Relaxed structures from a DFT study of an N vacancy near the interface of Si3N4 on GaN(1-100)

They can include metastable forms and reference structures, such as a clean host or a free molecule. Learned potentials proposed many of the starting structures, and made any amorphous part.

A periodic cell (Ga160H36N299Si100, net moment 1 μB), relaxed in HSE06:
595
Lattice="12.7344 10.3688 0 -12.7344 10.3688 0 -0.7444 -0.0573 24.4299" pbc="T T T"
H -5.013 9.9 0.01
Ga -8.052 12.78 0.449
Ga -1.795 2.416 0.535
N 4.555 4.468 0.518
Ga 4.682 12.773 0.453
Ga -4.944 12.938 0.455
Ga 7.786 12.95 0.45
N 4.557 14.823 0.526
N -11.309 9.596 0.616
N 1.426 9.607 0.64
Ga -1.798 12.789 0.565
Ga 1.464 2.514 0.663
N -5.046 4.597 0.702
N 1.29 4.561 0.705
N 10.843 9.671 0.688
Ga 1.468 12.889 0.676
N 1.292 14.931 0.679
N -5.044 14.956 0.681
N -1.909 4.427 0.774
N -1.901 9.661 0.768
N 4.728 9.683 0.847
N -1.905 14.809 0.755
Ga -8.185 7.735 0.924
Ga 1.272 7.681 0.919
Ga 4.544 7.743 0.923
Ga 7.712 7.69 0.947
N -8.003 9.676 0.854
Ga 1.275 18.039 0.898
Ga -1.899 18.071 0.922
Ga -5.02 7.699 0.97
Ga -1.903 7.7 0.968
N -4.967 9.639 0.993
N 7.766 9.631 0.97
Ga 12.539 10.318 1.519
N 9.334 12.299 1.544
N -0.191 1.903 1.559
Ga 2.951 5.129 1.578
Ga -9.706 10.329 1.636
Ga -0.196 10.325 1.551
N -9.64 12.29 1.599
N -6.485 12.348 1.578
N -3.407 12.307 1.574
N -0.183 12.278 1.581
N 3.101 12.293 1.615
N 6.254 12.345 1.575
Ga 2.95 15.494 1.57
Ga -3.462 5.123 1.75
Ga -0.292 5.127 1.704
Ga 6.105 5.116 1.673
Ga 3.033 10.336 1.651
Ga 9.351 10.36 1.73
Ga -3.459 15.49 1.732
Ga -0.291 15.501 1.689
Ga 6.101 15.485 1.685
N 2.909 17.444 1.749
N -6.637 7.052 1.838
N 2.911 7.079 1.757
N 6.098 7.053 1.825
Ga -6.519 10.411 1.795
Ga -3.393 10.371 1.773
Ga 6.22 10.408 1.784
N -0.319 17.458 1.844
N -3.465 7.058 1.903
N -0.315 7.084 1.867
N -3.455 17.43 1.87
Ga -0.213 2.529 3.438
Ga 3.022 2.552 3.446
N 2.97 4.507 3.442
N -0.206 9.709 3.447
Ga -0.209 12.903 3.449
Ga 9.338 12.912 3.444
N 2.968 14.878 3.438
N -0.209 20.078 3.422
N -0.243 4.481 3.523
N -9.759 9.692 3.472
N 2.978 9.692 3.482
N 9.354 9.704 3.549
Ga -6.555 12.933 3.454
Ga -3.401 12.919 3.46
Ga 3.025 12.923 3.455
Ga 6.181 12.93 3.452
N -6.607 14.873 3.502
N -3.431 14.86 3.547
N -0.241 14.856 3.512
N 6.127 14.869 3.51
N -3.431 4.483 3.557
Ga -6.608 7.743 3.62
Ga 2.938 7.728 3.573
Ga 6.128 7.742 3.61
Ga 9.309 7.74 3.64
Ga -0.255 7.75 3.635
N -6.571 9.707 3.59
N -3.386 9.704 3.583
N 6.165 9.705 3.58
Ga -0.257 18.119 3.615
Ga 2.936 18.096 3.565
Ga -3.429 7.742 3.666
N -1.799 1.917 4.393
N 1.4 1.925 4.371
Ga 1.372 5.133 4.409
Ga 4.536 5.149 4.428
Ga -11.359 10.34 4.38
Ga -8.185 10.343 4.442
Ga -1.773 10.341 4.438
Ga 1.38 10.342 4.393
Ga 4.555 10.343 4.443
Ga 10.961 10.337 4.42
N -8.145 12.295 4.411
N -4.981 12.297 4.421
N -1.799 12.29 4.402
N 1.404 12.296 4.38
N 4.595 12.294 4.414
N 7.76 12.293 4.41
Ga 1.371 15.505 4.404
Ga 4.534 15.518 4.428
Ga -5.021 5.145 4.465
Ga -1.826 5.133 4.467
N -8.215 7.103 4.494
N -5.031 7.096 4.538
N -1.834 7.089 4.545
N 1.356 7.091 4.491
N 4.525 7.102 4.494
N 7.709 7.099 4.523
Ga -4.98 10.349 4.484
Ga 7.761 10.344 4.466
Ga -5.02 15.517 4.46
Ga -1.825 15.505 4.458
N -1.834 17.461 4.529
N 1.352 17.463 4.48
Ga 1.387 2.556 6.237
N -11.359 9.7 6.228
N 1.379 9.698 6.238
Ga 1.39 12.926 6.24
Ga -1.799 2.549 6.258
N -5.011 4.509 6.295
N -1.821 4.499 6.302
N 1.382 4.508 6.259
N 4.553 4.52 6.271
Ga -5.016 7.745 6.35
Ga 1.366 7.738 6.311
Ga 4.542 7.749 6.318
Ga 7.72 7.745 6.338
Ga -8.195 7.75 6.318
N -8.191 9.707 6.271
N -4.986 9.701 6.297
N -1.782 9.694 6.276
N 4.547 9.705 6.271
N 7.753 9.7 6.282
N 10.952 9.695 6.261
Ga -8.163 12.937 6.262
Ga -4.988 12.934 6.275
Ga -1.799 12.92 6.263
Ga 4.577 12.936 6.262
Ga 7.752 12.93 6.267
N -5.013 14.881 6.292
N -1.822 14.871 6.295
N 1.382 14.879 6.254
N 4.553 14.888 6.271
Ga -1.829 18.104 6.34
Ga 1.363 18.108 6.301
Ga -1.827 7.735 6.354
N -0.197 1.917 7.189
Ga -3.421 5.138 7.229
Ga -0.213 5.132 7.199
Ga 2.966 5.152 7.206
Ga 6.137 5.158 7.223
N -6.612 7.113 7.248
N -0.222 7.089 7.228
N 2.953 7.106 7.228
N 6.126 7.113 7.246
Ga -12.929 10.331 7.186
Ga -9.785 10.347 7.177
Ga -3.382 10.336 7.179
Ga -0.191 10.331 7.194
Ga 2.954 10.345 7.18
Ga 9.354 10.335 7.17
Ga -6.59 10.354 7.17
Ga 6.151 10.352 7.165
N -9.761 12.303 7.187
N -6.581 12.309 7.213
N -3.39 12.291 7.197
N -0.195 12.286 7.189
N 2.978 12.301 7.185
N 6.161 12.307 7.208
N 9.347 12.289 7.194
Ga -3.422 15.509 7.223
Ga -0.214 15.503 7.193
Ga 2.966 15.523 7.202
Ga 6.138 15.527 7.222
N -3.429 17.463 7.243
N -0.225 17.46 7.217
N 2.949 17.477 7.221
N -3.428 7.093 7.253
Ga -3.386 2.553 9.049
N -0.208 4.488 9.037
Ga -9.782 7.758 9.043
N -9.775 9.715 9.01
N -6.584 9.727 8.981
N -3.388 9.681 8.989
N -0.178 9.682 9.03
N 2.963 9.712 9.013
N 6.154 9.725 8.976
N 9.345 9.682 8.981
Ga -3.388 12.923 9.05
Ga -0.188 12.906 9.047
Ga -9.753 12.954 9.035
Ga 2.987 12.954 9.03
N -0.207 14.858 9.03
N 2.987 14.903 9.05
Ga -0.242 18.096 9.04
N -0.182 20.053 9.023
Ga -0.19 2.536 9.05
N -3.437 4.501 9.068
N 2.984 4.534 9.055
Ga -3.447 7.726 9.083
Ga -0.239 7.725 9.051
Ga -6.602 7.771 9.078
Ga 2.954 7.755 9.051
Ga 6.131 7.769 9.077
Ga -6.573 12.963 9.069
Ga 6.169 12.962 9.061
N -6.59 14.907 9.063
N -3.44 14.872 9.064
N 6.15 14.905 9.06
Ga -3.45 18.096 9.073
N -1.84 7.05 9.947
Ga -1.796 10.292 9.91
Ga 10.935 10.294 9.905
Ga -8.169 10.405 9.872
Ga -4.978 10.354 9.873
Ga 4.571 10.401 9.871
Ga 7.757 10.353 9.871
Ga -1.821 15.469 9.945
N -1.844 17.422 9.934
N 1.352 17.467 9.943
N -1.784 1.88 9.972
N 1.419 1.913 9.996
Ga -1.821 5.096 9.954
Ga 1.379 5.134 9.966
Ga -5.022 5.157 10.045
Ga 4.576 5.178 10.018
N -8.201 7.133 9.982
N -5.04 7.109 10.041
N 1.354 7.095 9.956
N 4.534 7.13 9.991
N 7.694 7.11 10.038
Ga -11.337 10.327 9.99
Ga 1.401 10.325 9.993
N -1.783 12.249 9.966
N -4.973 12.318 9.996
N 1.423 12.281 9.987
N 7.765 12.317 9.996
N -8.181 12.365 10.012
N 4.561 12.362 9.999
Ga -5.025 15.527 10.042
Ga 1.381 15.507 9.958
Ga 4.58 15.55 10.008
N -4.973 9.69 11.639
N 7.76 9.691 11.638
N -8.12 9.786 11.643
N 4.619 9.781 11.643
N -1.783 9.591 11.691
N 10.945 9.597 11.686
N -1.826 14.781 11.749
Ga 1.298 18.114 11.747
Ga -1.758 2.464 11.83
Ga 1.461 2.529 11.841
N -1.83 4.406 11.759
N 1.406 4.473 11.79
Ga -1.897 7.648 11.77
Ga 1.299 7.739 11.761
Ga -8.247 7.83 11.782
Ga 4.484 7.827 11.793
Ga -1.753 12.839 11.819
Ga 1.469 12.904 11.826
N 1.412 14.849 11.783
Ga -1.905 18.023 11.755
N -5.069 4.552 11.908
N 4.608 4.624 11.886
Ga -5.079 7.768 11.897
Ga 7.651 7.769 11.895
N -11.301 9.702 11.853
N 1.438 9.698 11.857
Ga -8.168 13.045 11.877
Ga -4.934 12.971 11.857
Ga 4.581 13.047 11.855
Ga 7.804 12.969 11.858
N -5.076 14.924 11.905
N 4.62 14.995 11.872
Ga -6.508 10.42 12.541
Ga 6.228 10.419 12.546
N -0.296 6.969 12.647
Ga -3.371 10.154 12.616
Ga 9.359 10.156 12.62
N -6.558 12.341 12.647
N 6.18 12.34 12.642
N -0.303 17.35 12.623
Ga -0.233 4.969 12.716
N 2.851 7.108 12.723
Ga -12.964 10.255 12.745
Ga -0.224 10.258 12.744
N -0.087 12.234 12.74
Ga -0.229 15.348 12.707
N 2.856 17.479 12.699
N -0.095 1.861 12.761
Ga -3.399 4.965 12.795
Ga 2.942 5.173 12.769
N -3.462 6.949 12.77
Ga -9.596 10.34 12.768
Ga 3.143 10.339 12.761
N -3.345 12.115 12.778
N 9.385 12.115 12.794
Ga -3.398 15.34 12.779
Ga 2.955 15.547 12.75
N -3.465 17.322 12.762
N -6.732 7.377 12.933
N 6.002 7.378 12.941
Ga -6.608 5.308 13.04
Ga 6.119 5.309 13.044
N -9.699 12.305 12.987
N 3.056 12.308 12.952
H 6.167 12.522 13.646
H -6.564 12.516 13.651
N -8.886 9.169 14.137
N 3.842 9.173 14.139
H -0.762 9.892 14.136
H -0.783 20.237 14.129
Si -10.059 7.988 14.225
Si 2.663 7.995 14.249
N -3.764 9.208 14.203
N 8.959 9.209 14.202
Si -0.295 7.43 14.313
Si -0.302 17.825 14.285
N -3.424 3.894 14.381
N -0.306 4.061 14.363
N 3.165 4.358 14.42
Si -3.454 7.551 14.446
Si -7.275 8.557 14.35
Si 5.453 8.562 14.359
N -6.36 9.971 14.365
N 6.371 9.978 14.375
Si -0.091 12.771 14.441
N -3.423 14.265 14.36
N -0.306 14.43 14.35
N 3.203 14.731 14.398
Si -3.462 17.923 14.439
Si -3.15 2.203 14.514
Si -0.103 2.398 14.466
Si -3.142 12.576 14.493
N 1.05 8.468 14.633
Si 2.951 13.049 14.608
N 1.066 18.842 14.606
Si -9.826 13.043 14.658
N -1.853 7.519 14.968
N -6.725 15.381 14.993
N 6.035 15.382 14.991
N -1.858 17.895 14.957
N -1.564 1.787 15.125
N -1.554 12.153 15.104
Si 7.879 10.049 15.187
Si -4.854 10.05 15.174
N 1.444 12.536 15.336
N 1.4 2.155 15.402
N 0.282 16.685 15.391
H -1.557 0.867 15.546
Si 4.468 4.439 15.532
N -4.307 6.334 15.496
N 0.286 6.31 15.452
H -1.547 11.213 15.48
Si 4.495 14.805 15.522
N -4.321 16.701 15.482
N -4.163 11.617 15.595
N 8.589 11.605 15.63
N 2.86 7.184 15.724
N 2.874 17.524 15.689
N -7.156 7.588 15.755
N 5.567 7.588 15.762
N -8.471 13.041 15.818
N 4.296 13.032 15.79
Si -3.564 15.067 15.843
Si -0.372 15.231 15.839
Si -3.547 4.696 15.866
Si -0.359 4.84 15.864
H -1.799 7.265 15.946
H -1.794 17.641 15.934
Si -5.97 6.32 16.035
Si 6.751 6.315 16.036
Si 1.256 7.481 16.13
Si 1.27 17.833 16.083
H -5.445 13.936 16.368
N -1.955 4.886 16.531
N 7.696 9.045 16.543
N -5.033 9.062 16.543
H 7.336 13.908 16.5
N -1.967 15.226 16.51
Si -8.538 7.125 16.691
Si 4.189 7.139 16.709
H -6.005 8.799 16.669
H 6.72 8.802 16.68
N -4.539 13.962 16.835
N -4.461 3.566 16.895
N -10.524 10.484 16.911
N 2.254 10.49 16.876
N 4.256 5.393 16.988
N 4.278 15.752 16.984
Si 1.607 1.761 17.147
H 1.585 4.858 17.12
Si 1.698 12.155 17.053
H 1.56 15.388 17.118
N 0.645 4.498 17.238
Si -4.144 12.289 17.243
N 0.634 14.994 17.237
Si 8.663 12.253 17.3
Si -8.326 12.627 17.483
Si 4.459 12.621 17.458
N 0.755 8.072 17.604
H -2.835 9.807 17.636
H 9.913 9.764 17.584
N 0.786 18.393 17.564
Si 1.029 9.778 17.828
N -0.703 10.04 17.829
N -6.119 6.276 17.898
N 6.6 6.263 17.901
Si 8.537 9.455 17.948
Si -11.709 9.721 17.868
Si -4.219 9.495 17.955
N -7.971 10.982 18.029
N 4.793 10.981 18.033
N -0.702 20.31 17.954
Si -1.87 5.379 18.142
N -8.894 8.106 18.079
N 3.825 8.13 18.095
Si -9.316 9.85 18.104
Si 3.42 9.872 18.11
N 0.305 12.46 18.076
N -9.902 12.899 18.149
N 2.885 12.906 18.111
Si -1.859 15.668 18.135
N -2.668 12.532 18.163
N 5.655 13.67 18.223
N 0.229 1.998 18.28
N -2.63 2.119 18.289
Si 5.352 5.106 18.259
N -1.828 7.074 18.342
N 7.75 11.031 18.3
N -5.022 11.069 18.288
N -7.134 13.676 18.252
Si 5.384 15.471 18.251
N -1.818 17.365 18.326
Si -0.719 8.329 18.462
Si -1.167 11.604 18.464
Si -0.659 18.565 18.472
Si -1.239 1.044 18.719
Si 0.363 3.701 18.726
Si 0.42 14.108 18.678
H 2.314 6.198 18.82
H 2.344 16.56 18.847
N -3.393 5.159 18.996
N -4.276 8.105 18.977
N 8.473 8.051 18.951
Si 6.221 10.645 19.022
Si -6.547 10.662 19.022
N -3.372 15.446 19.01
N -1.16 4.237 19.242
N -10.651 9.841 19.245
N 2.05 9.908 19.227
N -1.129 14.53 19.227
Si -5.878 7.525 19.276
Si 6.865 7.506 19.265
Si -2.768 3.532 19.415
Si -3.199 6.868 19.424
Si 3.363 7.03 19.405
N -6.7 9.02 19.397
N 6.055 9.006 19.393
Si -2.733 13.816 19.435
Si -3.194 17.172 19.395
Si 3.423 17.369 19.408
N 4.724 5.88 19.705
N 4.77 16.227 19.712
Si 2.787 13.25 19.84
Si 2.753 2.897 19.867
N 1.558 4.175 19.921
H -5.204 4.364 19.907
Si 5.824 13.142 19.892
Si -6.936 13.152 19.921
N 1.601 14.532 19.886
H -5.168 14.672 19.887
N -0.301 8.614 20.083
H -7.384 8.949 20.145
H 5.359 8.931 20.127
N -0.149 18.727 20.079
N 11.043 10.817 20.369
Si -11.257 8.917 20.522
Si 1.387 9.027 20.518
N -6.749 11.544 20.511
N 6.036 11.545 20.504
N 4.34 13.638 20.474
N -8.425 13.659 20.511
N -5.707 14.145 20.575
N 6.974 14.211 20.587
N -9.925 7.813 20.813
N 2.697 7.857 20.785
N -3.278 2.829 20.934
N -3.224 13.043 20.941
H -0.667 13.565 20.901
H -0.668 3.351 20.961
N -2.763 6.899 21.046
N -5.849 7.238 21.002
N 6.877 7.216 20.989
N -10.614 12.187 21.01
N 2.193 12.181 21.015
N -2.77 17.23 21.016
Si 4.727 4.833 21.102
Si 4.78 15.161 21.109
H -2.05 6.191 21.234
H -2.077 16.511 21.232
Si -0.867 19.863 21.168
H -5.783 6.275 21.29
H 6.989 6.254 21.27
Si -0.976 9.652 21.338
H -9.944 11.539 21.398
N -0.638 2.526 21.548
Si 1.715 4.982 21.468
H 2.924 11.643 21.464
N -0.593 12.724 21.459
Si 1.745 15.32 21.45
Si -2.116 1.7 21.557
Si -2.057 11.88 21.623
N -12.047 9.765 21.812
N 3.313 5.258 21.875
N 0.647 9.854 21.852
Si -4.665 13.521 21.869
Si 8.026 13.59 21.879
N 3.343 15.538 21.882
Si 0.981 12.632 22.132
Si 0.953 2.314 22.153
Si -6.854 11.366 22.299
Si 5.891 11.367 22.292
N 1.112 6.382 22.361
Si 6.934 8.245 22.434
H -1.201 14.233 22.418
N 1.154 16.722 22.353
Si -2.958 18.171 22.391
H -1.183 3.893 22.478
Si 2.576 7.443 22.48
Si -2.953 7.793 22.455
Si -5.791 8.264 22.45
Si 2.605 17.799 22.502
N -1.765 19.406 22.527
N 1.161 14.25 22.609
N 1.204 3.912 22.668
N -4.205 9.021 22.673
N -1.722 8.961 22.705
N 8.51 9.007 22.652
N -6.994 9.579 22.674
N 5.737 9.572 22.661
N -7.177 15.221 22.657
N 5.58 15.216 22.68
N -4.28 14.918 22.841
N -1.302 15.157 22.838
N -4.292 4.579 22.87
N -1.298 4.828 22.884
N -5.611 12.437 22.912
N 7.117 12.459 22.907
N -10.053 9.164 23.107
N 2.667 9.177 23.096
N 10.134 11.672 23.194
N -8.311 11.61 23.303
N 4.429 11.609 23.293
N -2.589 11.664 23.3
Si 0.313 5.182 23.442
Si 4.06 5.304 23.427
Si 9.83 10.001 23.382
Si -11.522 10.067 23.385
Si 1.219 10.086 23.419
Si 0.313 15.521 23.403
Si 4.07 15.644 23.429
Si -5.742 5.324 23.526
Si -8.554 9.907 23.531
Si 4.174 9.906 23.52
Si -2.894 9.985 23.47
Si -5.742 15.665 23.494
N 1.02 1.377 23.562
Si -2.797 5.121 23.607
N -5.848 7.022 23.649
N 6.898 6.998 23.63
N 1.073 11.767 23.588
Si -2.791 15.485 23.575
N -9.004 6.904 23.675
N 3.715 6.934 23.666
N -2.835 17.151 23.728
N -2.897 6.772 23.788
H -0.002 6.795 24.103
H 0 17.167 24.07
H 6.964 9.833 24.417
